DFT results

OH-capped Si(111) with 2.6 OH per nm² swapped for Cl (one OH on every top Si before exchange), 1.15 nm² surface cell; r2SCAN+rVV10 (remark: from a provisional projection); avg. ICOHP (Si–Si back bonds, intact), before modification, surface Si binding 1 added Cl: -5.62 eV; average back-bond ICOHP to Si after surface modification (unbroken bonds, surface Si with 1 added Cl): -5.58 eV
H-terminated 4H-SiC(000-1) (one H per top C) with 9.2 H per nm² replaced by I, 0.98 nm² surface cell; r2SCAN+rVV10 (remark: from a provisional projection; on the hexagonally stacked one of this polytype's two terraces; this coverage is unstable against its neighbours, or a lower structure was missed); average C-Si back-bond ICOHP before surface modification (bonds that stay intact, surface C that receives 1 added I): -7.27 eV; avg. ICOHP (C–Si back bonds, intact), after modification, surface C bound to 1 added I: -7.31 eV